First-principles data

Calculations on the niobium-vacancy pair (NbZr–VO) in monoclinic ZrO2 [P2_1/c] (charge 0, spin 1/2, on the O site with 4 Zr at a mean 2.21 Å, about C1 symmetry, nucleus: Zr with 6 O at 2.07 to 2.22 Å, 3.39 Å from the atom with the most spin) with r²SCAN on HSE06 geometries yield an atomic spin population (Voronoi partitioning) of -0.002 electrons.

Calculations on the iron-indium pair (FeGa–InGa) in β-Ga2O3 (charge 0, spin 5/2, on the Ga site with 6 O at a mean 2.00 Å and the Ga site with 6 O at a mean 2.00 Å, about C1 symmetry, nucleus: Fe with 6 O at 1.94 to 2.12 Å, part of the defect and with the most spin) with PBEsol on HSE06 geometries yield an atomic spin population (Voronoi partitioning) of 4.051 electrons.